Ru in P63/mmc, (10-11) surface, ending in Ru over Ru and Ru by DFT-r2SCAN => work function 4.77 eV [experiment: Ru (hcp, P63/mmc): work function 4.71 eV (298 K)]
gamma-brass Zn8Au5, (110) surface, top layer Zn, then 2 Zn by DFT-r2SCAN => work function 4.58 eV
orthorhombic Zn3PtBa2 in Fmmm, No. 69, (010) surface, top layer half a layer of BaZn2, then BaPtZn by DFT-r2SCAN => work function 2.66 eV
HoCu4Cd in F-43m, (111) surface, ending in half a plane of Cd over 3 Cu by DFT-r2SCAN => work function 3.92 eV